Calculated properties

crystal, theory, remark, 0 K thermochemical limit for the reaction [eV]
the gas-phase dissociative electron attachment e⁻ + TaCl5(CO) → TaCl4(CO) + Cl⁻, B2GP-PLYP-D3(BJ)//ωB97X-D3(BJ), not checked against measurements, 0.08
the gas-phase dissociative electron attachment e⁻ + SnMe(CF3) → SnMe + CF3⁻, r2SCAN-D4//ωB97X-D3(BJ), not checked against measurements, 0.78
Ni(CO)2⁺ + N2 + 2e⁻ channel in electron ionization of gas-phase Ni(CO)2(N2), r2SCAN-D4//ωB97X-D3(BJ), not checked against measurements; the double hybrid and the other functionals disagree, 9.19
ionizing collision of an electron with a free BFBr2 molecule producing BBr2 + F⁺ + 2e, B2GP-PLYP-D3(BJ)//ωB97X-D3(BJ), not checked against measurements, 24.32